a-InGaZnO$_4$ cooled at a rate of 270 × 10¹² K/s, mean spectrum of 8 random O atoms, defect-free, melt-quenched sample 2, broadened by 1 eV, energy scale aligned to the experimental peak of ZnO / r²SCAN with a full core hole (remark: not checked against measurements; a learned potential made the glass) / O K-edge absorption cross section at the 1st of 2 peaks 0.95 Mb / oxygen K-edge photoabsorption cross section at peak 2 of 2 0.77 Mb
amorphous InGaZnO_x (In/Ga/Zn molar ratio 1/3/6), O atom (neighbours Ga at 1.93 Å (which has 4 O), Zn at 1.96 Å (3 O), Zn at 1.97 Å (4 O), In at 2.25 Å (6 O); 2.26 Å from the defect) at an O vacancy (charge 0; the missing O was bonded to 2 In, 1 Ga and 1 Zn; nearest metals Zn at 1.8 Å, In at 1.8 Å, Ga at 2.3 Å, In at 2.6 Å and Zn at 3.3 Å), 1 eV broadening applied, energy calibrant: measured ZnO peak / r²SCAN with a full core hole (remark: not checked against measurements; a learned potential made the glass; it may ionize in a larger cell) / O K-edge absorption cross section at the 1st of 4 peaks 0.91 Mb / oxygen K-edge photoabsorption cross section at peak 2 of 4 0.90 Mb / oxygen K-edge X-ray absorption cross section at peak 3 of 4 0.55 Mb / O K-edge absorption cross section at the 4th of 4 peaks 0.36 Mb
amorphous In-Ga-Zn oxide (In:Ga:Zn = 2:1:1), O atom (neighbours Zn at 1.96 Å (which has 4 O), In at 2.09 Å (6 O), In at 2.10 Å (6 O)), defect-free, quenched sample 2, 1 eV broadening, energy scale calibrated to ZnO's measured peak / r²SCAN with a full core hole (remark: not checked against measurements; a learned potential made the glass) / O K-edge absorption cross section at the 1st of 2 peaks 1.01 Mb / oxygen K-edge photoabsorption cross section at peak 2 of 2 0.98 Mb
a-Ga$_2$O$_3$, O atom (neighbours Ga at 1.85 Å (which has 4 O), Ga at 1.95 Å (6 O), Ga at 2.00 Å (6 O)), defect-free, melt-quenched sample 2, broadened by 1 eV, energy scale aligned to the experimental peak of ZnO / r²SCAN with a full core hole (remark: not checked against measurements; a learned potential made the glass) / O K-edge absorption cross section at the 1st of 3 peaks 1.45 Mb / oxygen K-edge photoabsorption cross section at peak 2 of 3 0.90 Mb / oxygen K-edge X-ray absorption cross section at peak 3 of 3 0.85 Mb
amorphous InGaZnO_x (In/Ga/Zn molar ratio 3/1/2), O atom (neighbours Ga at 1.87 Å (which has 4 O), In at 2.17 Å (5 O), In at 2.17 Å (5 O); 2.91 Å from the defect) at an O vacancy (charge +2; the missing O was bonded to 1 In, 1 Ga and 2 Zn; nearest metals Zn at 2.3 Å, In at 2.7 Å, Zn at 2.7 Å, Ga at 2.9 Å and Ga at 3.3 Å), 1 eV broadening applied, energy calibrant: measured ZnO peak / LAK with a full core hole on r²SCAN geometries (remark: not checked against measurements; a learned potential made the glass) / O K-edge absorption cross section at the 1st of 2 peaks 1.00 Mb / oxygen K-edge photoabsorption cross section at peak 2 of 2 0.87 Mb
amorphous InGaZnO_x (In/Ga/Zn molar ratio 1/3/2), O atom (of a hydroxyl; neighbours Ga at 1.89 Å (which has 4 O), Zn at 2.10 Å (4 O); H at 0.970 Å; 0.97 Å from the defect) at interstitial H (charge +1; as a hydroxyl; nearest metals Ga at 2.3 Å, Zn at 2.4 Å, Ga at 3.3 Å, Zn at 3.3 Å and Zn at 3.4 Å), 1 eV broadening applied, energy calibrant: measured ZnO peak / r²SCAN with half a core hole (remark: not checked against measurements; a learned potential made the glass) / O K-edge absorption cross section at the 1st of 2 peaks 1.63 Mb / oxygen K-edge photoabsorption cross section at peak 2 of 2 0.65 Mb
amorphous InGaZnO_x (In/Ga/Zn molar ratio 4/2/3), O atom (neighbours Zn at 1.98 Å (which has 4 O), Zn at 2.00 Å (4 O), In at 2.13 Å (6 O), Zn at 2.16 Å (5 O)), defect-free, melt-quenched sample 4, broadened by 1 eV, energy scale aligned to the experimental peak of ZnO / r²SCAN with a full core hole (remark: not checked against measurements; a learned potential made the glass) / O K-edge absorption cross section at the 1st of 3 peaks 1.08 Mb / oxygen K-edge photoabsorption cross section at peak 2 of 3 0.75 Mb / oxygen K-edge X-ray absorption cross section at peak 3 of 3 0.50 Mb
amorphous InGaZnO_x (In/Ga/Zn molar ratio 1/1/4), O atom (neighbours Ga at 1.87 Å (which has 4 O), Ga at 2.01 Å (5 O), Zn at 2.06 Å (4 O), Zn at 2.08 Å (4 O)), defect-free, melt-quenched sample 2, broadened by 1 eV, energy scale aligned to the experimental peak of ZnO / r²SCAN with half a core hole (remark: not checked against measurements; a learned potential made the glass) / O K-edge XAS cross section at the maximum of the sole peak 1.48 Mb
amorphous InGaZnO_x (In/Ga/Zn molar ratio 4/1/1), O atom (neighbours Ga at 1.88 Å (which has 5 O), Ga at 1.94 Å (5 O), Zn at 2.13 Å (6 O), In at 2.49 Å (6 O)), defect-free, melt-quenched sample 2, broadened by 1 eV, energy scale aligned to the experimental peak of ZnO / LAK with a full core hole on r²SCAN geometries (remark: not checked against measurements; a learned potential made the glass) / O K-edge absorption cross section at the 1st of 3 peaks 1.47 Mb / oxygen K-edge photoabsorption cross section at peak 2 of 3 0.57 Mb / oxygen K-edge X-ray absorption cross section at peak 3 of 3 0.41 Mb
amorphous In-Ga-Zn oxide (In:Ga:Zn = 1:2:1), O atom (neighbours Ga at 1.79 Å (which has 4 O), In at 2.10 Å (5 O), In at 2.20 Å (6 O)), defect-free, quenched sample 1, 1 eV broadening, energy scale calibrated to ZnO's measured peak / LAK with a full core hole on r²SCAN geometries (remark: not checked against measurements; a learned potential made the glass) / O K-edge absorption cross section at the 1st of 2 peaks 0.76 Mb / oxygen K-edge photoabsorption cross section at peak 2 of 2 0.72 Mb
amorphous InGaZnO_x (In/Ga/Zn molar ratio 5/1/3), O atom (neighbours Ga at 1.84 Å (which has 4 O), Ga at 1.91 Å (3 O), In at 2.16 Å (6 O); 3.09 Å from the defect) at an O vacancy (charge 0; the missing O was bonded to 2 In, 1 Ga and 1 Zn; nearest metals Ga at 1.7 Å, Zn at 1.7 Å, In at 2.5 Å, In at 3.0 Å and Ga at 3.5 Å), 1 eV broadening applied, energy calibrant: measured ZnO peak / r²SCAN with a full core hole (remark: not checked against measurements; a learned potential made the glass) / O K-edge absorption cross section at the 1st of 4 peaks 0.93 Mb / oxygen K-edge photoabsorption cross section at peak 2 of 4 0.94 Mb / oxygen K-edge X-ray absorption cross section at peak 3 of 4 0.92 Mb / O K-edge absorption cross section at the 4th of 4 peaks 0.34 Mb
amorphous indium-zinc oxide (1:3 In:Zn), O atom (neighbours Zn at 1.91 Å (which has 3 O), Zn at 2.06 Å (5 O), Zn at 2.13 Å (5 O), In at 2.16 Å (5 O)), defect-free, melt-quenched sample 4, broadened by 1 eV, energy scale aligned to the experimental peak of ZnO / r²SCAN with a full core hole (remark: not checked against measurements; a learned potential made the glass) / O K-edge absorption cross section at the 1st of 4 peaks 0.96 Mb / oxygen K-edge photoabsorption cross section at peak 2 of 4 0.92 Mb / oxygen K-edge X-ray absorption cross section at peak 3 of 4 0.83 Mb / O K-edge absorption cross section at the 4th of 4 peaks 0.41 Mb
amorphous indium-zinc oxide (1:1 In:Zn), O atom (neighbours Zn at 1.98 Å (which has 4 O), Zn at 2.00 Å (4 O), In at 2.14 Å (6 O), Zn at 2.16 Å (4 O)), defect-free, melt-quenched sample 3, broadened by 1 eV, energy scale aligned to the experimental peak of ZnO / r²SCAN with half a core hole (remark: not checked against measurements; a learned potential made the glass) / O K-edge absorption cross section at the 1st of 3 peaks 1.06 Mb / oxygen K-edge photoabsorption cross section at peak 2 of 3 0.96 Mb / oxygen K-edge X-ray absorption cross section at peak 3 of 3 0.85 Mb
a-In$_2$O$_3$, O atom (neighbours In at 2.06 Å (which has 5 O), In at 2.17 Å (5 O), In at 2.23 Å (5 O), In at 2.45 Å (6 O)), defect-free, melt-quenched sample 2, broadened by 1 eV, energy scale aligned to the experimental peak of ZnO / r²SCAN with a full core hole (remark: not checked against measurements; a learned potential made the glass) / O K-edge absorption cross section at the 1st of 2 peaks 1.02 Mb / oxygen K-edge photoabsorption cross section at peak 2 of 2 1.10 Mb
amorphous In-Ga-Zn oxide (In:Ga:Zn = 5:1:6), O atom (neighbours Zn at 1.98 Å (which has 4 O), In at 2.07 Å (4 O), Zn at 2.09 Å (4 O), Zn at 2.13 Å (4 O); 2.54 Å from the defect) at an O vacancy (charge +2; the missing O was bonded to 2 In and 2 Zn; nearest metals In at 2.5 Å, Zn at 2.6 Å, Zn at 2.6 Å, Zn at 2.6 Å and In at 2.7 Å), 1 eV broadening, energy scale calibrated to ZnO's measured peak / LAK with a full core hole on r²SCAN geometries (remark: not checked against measurements; a learned potential made the glass) / O K-edge absorption cross section at the 1st of 5 peaks 0.96 Mb / oxygen K-edge photoabsorption cross section at peak 2 of 5 0.88 Mb / oxygen K-edge X-ray absorption cross section at peak 3 of 5 0.63 Mb / O K-edge absorption cross section at the 4th of 5 peaks 0.52 Mb / O K-edge absorption cross section at the 5th of 5 peaks 0.56 Mb
amorphous indium-gallium oxide (1:1 In:Ga), O atom (neighbours Ga at 1.86 Å (which has 4 O), In at 2.12 Å (5 O), In at 2.24 Å (6 O), In at 2.59 Å (6 O)), defect-free, melt-quenched sample 2, broadened by 1 eV, energy scale aligned to the experimental peak of ZnO / LAK with a full core hole on r²SCAN geometries (remark: not checked against measurements; a learned potential made the glass) / O K-edge absorption cross section at the 1st of 3 peaks 1.04 Mb / oxygen K-edge photoabsorption cross section at peak 2 of 3 0.77 Mb / oxygen K-edge X-ray absorption cross section at peak 3 of 3 0.78 Mb